- bare tungsten(110), reaction [C6H5N]H* + Mo(NMe2)4 → [C6H5N]Mo(NMe2)3* + HNMe2 (Mo(NMe2)4 = tetrakis(dimethylamido)molybdenum) at a full inhibitor layer of aniline (bound by aniline → C6H6N* + ½ H2; 2.7 per nm²), less one molecule per cell,, 1.48 nm² cell: optB88-vdW//r²SCAN+rVV10 (remark: not checked against measurements) transition-state energy referenced to the reactants at infinite separation 0.01 eV, ΔE_rxn (separated reactants → adsorbed products) -0.77 eV, reaction energy between isolated reactants and isolated products -0.86 eV
- bare Pt(111), reaction [C4H9O3P]H* + MoCl5 → [C4H9O3P]MoCl4* + HCl at a full inhibitor layer of butylphosphonic acid (bound by BuPO3H2 → PC4H10O3* + ½ H2; 4.8 per nm²), 1.67 nm² cell: rev-vdW-DF2//r²SCAN+rVV10 (remark: not checked against measurements; from a constrained structure, not a true saddle; the products lie above the transition state) transition-state energy referenced to the reactants at infinite separation -0.11 eV
- amorphous HfO2 with 6.7 OH per nm², reaction HfCl4 → HfCl3* + Cl* at a full inhibitor layer of FC6H4NH2 (bound by FC6H4NH2 + OH* → C6H5NF* + H2O; 3.3 per nm²), 1.19 nm² cell: ωB97M-V//r²SCAN+rVV10 (remark: not checked against measurements; one patch of a glass that a learned potential made; the top may be a constrained point on the way into the layer; the top of the way in, as none of the reaction's own was located) transition-state energy referenced to the reactants at infinite separation -0.02 eV, change in transition-state energy due to the inhibitor (inhibited − uninhibited, most favorable site on each) 2.53 eV
- hydroxylated (0001) surface of wurtzite ZnO with 5.6 bridging OH groups per nm², reaction [C4H9S]* + HfCl4 → Cl* + [C4H9S]HfCl3* at a full inhibitor layer of butanethiol (bound by BuSH + OH* → C4H9S* + H2O; 5.5 per nm²), 1.44 nm² cell: r²SCAN+rVV10 (remark: not checked against measurements; the polar slab has an unscreened field; the top may be a constrained point on the way into the layer; the top of the way in, as none of the reaction's own was located) transition-state energy referenced to the reactants at infinite separation 1.77 eV
- clean TiN (100) facet, reaction Y(MeCp)3 → C18H20Y* + H* (by C-H scission, on the surface's metal atoms; Y(MeCp)3 = tris(methylcyclopentadienyl)yttrium) at a full inhibitor layer of butanethiol (bound by BuSH → C4H9S* + ½ H2; 5.6 per nm²), 1.78 nm² cell: rev-vdW-DF2//r²SCAN+rVV10 (remark: not checked against measurements; from a constrained structure, not a true saddle; the inhibitors move aside, over an unknown barrier; the reference layer relaxed to a lower form) transition-state energy referenced to the reactants at infinite separation 5.16 eV, change in transition-state energy due to the inhibitor (inhibited − uninhibited, most favorable site on each) 4.90 eV
- bare Cu(111), reaction [C2H3O2]* + HfCp(OMe)3 → OMe* + [C2H3O2]Hf(C5H5)(OMe)2* (HfCp(OMe)3 = (cyclopentadienyl)trimethoxohafnium) at a full inhibitor layer of acetic acid (bound by AcOH → C2H3O2* + ½ H2; 6.7 per nm²), less one molecule per cell,, 1.48 nm² cell: rev-vdW-DF2//r²SCAN+rVV10 (remark: not checked against measurements) transition-state energy referenced to the reactants at infinite separation 0.74 eV, activation energy Ea referenced to the adsorbed state 1.37 eV, ΔE_rxn (separated reactants → adsorbed products) -0.41 eV
- native oxide of molybdenum, modeled as amorphous MoO3 with 4.1 OH per nm², reaction Ru(EtCp)2 → C14H17Ru* + H* (by C-H scission; Ru(EtCp)2 = bis(ethylcyclopentadienyl)ruthenium) at a full inhibitor layer of bis(dimethylamino)dimethylsilane (bound by SiMe2(NMe2)2 + H* → SiC4H12N* + C2H7N; 2.0 per nm²), 1.46 nm² cell: rev-vdW-DF2//r²SCAN+rVV10 (remark: not checked against measurements; a structure isn't fully relaxed; from a constrained structure, not a true saddle; one patch of a glass that a learned potential made) transition-state energy referenced to the reactants at infinite separation 1.12 eV, activation energy Ea referenced to the adsorbed state 1.80 eV, change in transition-state energy due to the inhibitor (inhibited − uninhibited, most favorable site on each) 0.86 eV
- amorphous InGaZnO4 with 6.9 OH per 100 Å² of surface, reaction [C6H5N]H* + Ru(EtCp)2 → [C6H5N]Ru(EtCp)* + EtCpH (Ru(EtCp)2 = bis(ethylcyclopentadienyl)ruthenium) at a full inhibitor layer of aniline (bound by aniline + OH* → C6H6N* + H2O; 4.3 per nm²), 1.16 nm² cell: HSE06-D3(BJ)//r²SCAN+rVV10 (remark: not checked against measurements; from a constrained structure, not a true saddle; its electronic state is in doubt; one patch of a glass that a learned potential made; the slab has a lower form) transition-state energy referenced to the reactants at infinite separation 6.29 eV, activation energy Ea referenced to the adsorbed state 7.10 eV
- dried amorphous SiO2, with strained, exposed Si and 1.4 free OH per nm², reaction [C4H9S]* + Ru(EtCp)2 → EtCp* + [C4H9S]Ru(EtCp) (Ru(EtCp)2 = bis(ethylcyclopentadienyl)ruthenium) at a full inhibitor layer of butanethiol (bound by BuSH → C4H9S* + H*; 0.7 per nm²), 1.45 nm² cell: rev-vdW-DF2//r²SCAN+rVV10 (remark: not checked against measurements; from a constrained structure, not a true saddle; one patch of a glass that a learned potential made; the slab has a lower form) transition-state energy referenced to the reactants at infinite separation 2.04 eV, activation energy Ea referenced to the adsorbed state 2.86 eV
- bare ruthenium(10-10), reaction HfCl4 → HfCl3* + Cl* at a full inhibitor layer of (dimethylamino)trimethylsilane (bound by SiMe3(NMe2) → SiC5H14N* + ½ H2; 2.2 per nm²), less one molecule per cell,, 0.92 nm² cell: optB88-vdW//r²SCAN+rVV10 (remark: not checked against measurements; its electronic state is in doubt; r2SCAN+rVV10's magnetism here may be an artefact) transition-state energy referenced to the reactants at infinite separation -2.97 eV, activation energy Ea referenced to the adsorbed state 0.21 eV, change in transition-state energy due to the inhibitor (inhibited − uninhibited, most favorable site on each) 0.64 eV, ΔE_rxn (separated reactants → adsorbed products) -3.18 eV
- disordered RuO2/Ru(0001) with 3.8 OH nm⁻², a stand-in for ruthenium's native oxide, reaction [C5H7O2]* + Ru(tmm)(CO)3 → [C5H7O2]Ru(tmm)(CO)2* + CO (Ru(tmm)(CO)3 = tricarbonyl(trimethylenemethane)ruthenium) at a full inhibitor layer of acetylacetone (enol) (bound by Hacac + OH* → C5H7O2* + H2O; 2.5 per nm²), less one molecule per cell,, 1.57 nm² cell: rev-vdW-DF2//r²SCAN+rVV10 (remark: not checked against measurements; a structure isn't fully relaxed; from a constrained structure, not a true saddle; its electronic state is in doubt; one patch of a glass that a learned potential made; the true top may be higher) transition-state energy referenced to the reactants at infinite separation 1.96 eV
- bare molybdenum(110), reaction MoCl5 → MoCl4* + Cl* at a full inhibitor layer of CF3C2H4SH (bound by CF3C2H4SH → C3H4SF3* + ½ H2; 5.9 per nm²), 1.54 nm² cell: rev-vdW-DF2//r²SCAN+rVV10 (remark: not checked against measurements; the top may be a constrained point on the way into the layer) transition-state energy referenced to the reactants at infinite separation 5.38 eV
- hydroxylated (0001) surface of hexagonal La2O3 with 10.0 OH groups per nm², reaction O-H* + HfCl4 → O-HfCl3* + HCl at a full inhibitor layer of aniline (bound by aniline + OH* → C6H6N* + H2O; 3.3 per nm²), less one molecule per cell,, 1.20 nm² cell: rev-vdW-DF2//r²SCAN+rVV10 (remark: not checked against measurements; from a constrained structure, not a true saddle; the slab has a lower form; the surface has many forms, and lower ones may exist; the true top may be higher) transition-state energy referenced to the reactants at infinite separation -0.89 eV, activation energy Ea referenced to the adsorbed state 0.59 eV, change in transition-state energy due to the inhibitor (inhibited − uninhibited, most favorable site on each) 1.20 eV
- bare iridium(111), reaction Ru(EtCp)2 → Ru(EtCp)* + EtCp* (Ru(EtCp)2 = bis(ethylcyclopentadienyl)ruthenium) at a full inhibitor layer of (dimethylamino)trimethylsilane (bound by SiMe3(NMe2) → SiC5H14N* + ½ H2; 1.9 per nm²), less one molecule per cell,, 1.59 nm² cell: optB88-vdW//r²SCAN+rVV10 (remark: not checked against measurements; from a constrained structure, not a true saddle) transition-state energy referenced to the reactants at infinite separation -0.80 eV, activation energy Ea referenced to the adsorbed state 0.64 eV, change in transition-state energy due to the inhibitor (inhibited − uninhibited, most favorable site on each) 1.14 eV
- bare cobalt(0001), reaction [C4H7O]* + Hf(NMe2)4 → NMe2* + [C4H7O]Hf(NMe2)3* (Hf(NMe2)4 = tetrakis(dimethylamido)hafnium) at a full inhibitor layer of butanal (bound by butanal → C4H7O* + ½ H2; 6.1 per nm²), 1.47 nm² cell: optB88-vdW//r²SCAN+rVV10 (remark: not checked against measurements; from a constrained structure, not a true saddle) transition-state energy referenced to the reactants at infinite separation 6.28 eV, activation energy Ea referenced to the adsorbed state 7.06 eV
- amorphous Al2O3 with 7.2 OH per 100 Å² of surface, reaction O-[C8H11O2Si]* + MoCl5 → O-MoCl4* + [C8H11O2Si]Cl at a full inhibitor layer of trimethoxy(phenyl)silane (bound by SiPh(OMe)3 + H* → SiC8H11O2* + CH4O; 1.8 per nm²), less one molecule per cell,, 1.11 nm² cell: r²SCAN+rVV10 (remark: not checked against measurements; an unconfirmed saddle; one patch of a glass that a learned potential made; the slab has a lower form) transition-state energy referenced to the reactants at infinite separation -0.45 eV, activation energy Ea referenced to the adsorbed state 1.23 eV
- NH2/NH-terminated amorphous Si3N4 (4.3 NH2/nm², 4.3 NH/nm²), reaction [C2H4S2]H* + Hf(NMe2)4 → [C2H4S2]Hf(NMe2)3* + HNMe2 (Hf(NMe2)4 = tetrakis(dimethylamido)hafnium) at a full inhibitor layer of 1,2-ethanedithiol (bound by ethanedithiol + NH2* → C2H5S2* + NH3; 3.4 per nm²), 1.16 nm² cell: rev-vdW-DF2//r²SCAN+rVV10 (remark: not checked against measurements; its edge-sharing tetrahedra may be unusually reactive; one patch of a glass that a learned potential made; the reference layer relaxed to a lower form; the slab has a lower form; the top may be a constrained point on the way into the layer) transition-state energy referenced to the reactants at infinite separation -0.53 eV, activation energy Ea referenced to the adsorbed state 0.18 eV
- amorphous WO3 with 4.1 OH/nm² (model of the native oxide on W), reaction O-[C6H11]* + MoCl5 → O-MoCl4* + [C6H11]Cl at a full inhibitor layer of 3-hexyne (bound by hexyne + H* → C6H11*; 2.7 per nm²), less one molecule per cell,, 1.46 nm² cell: optB88-vdW//r²SCAN+rVV10 (remark: not checked against measurements; a higher saddle may lie on the way; from a constrained structure, not a true saddle; may be too low, as electrons probably enter the slab's coarsely sampled conduction band; one patch of a glass that a learned potential made) transition-state energy referenced to the reactants at infinite separation 2.10 eV, activation energy Ea referenced to the adsorbed state 3.14 eV
- 4H-SiC(0001) with 1 ML of H (one atop each surface Si), reaction Mo(PhEt)2 → Mo(PhEt)* + PhEt (Mo(PhEt)2 = bis(ethylbenzene)molybdenum), 0.98 nm² cell: optB88-vdW//r²SCAN+rVV10 (remark: r2SCAN+rVV10 missed its lab check on barriers; a lower path may exist; a structure isn't fully relaxed; on the hexagonally stacked one of this polytype's two terraces) transition-state energy referenced to the reactants at infinite separation 1.13 eV
- amorphous TiO2 with 4.1 OH per 100 Å² of surface, reaction Mo(C6H6)2 → Mo(C6H6)* + C6H6, 1.46 nm² cell: r²SCAN+rVV10 (remark: this method missed its lab check on barriers; a lower path may exist; a spin crossing wasn't calculated; a structure isn't fully relaxed; one patch of a glass that a learned potential made; the saddle covers only part of the step; the saddle may be that of another motion) transition-state energy referenced to the reactants at infinite separation -0.26 eV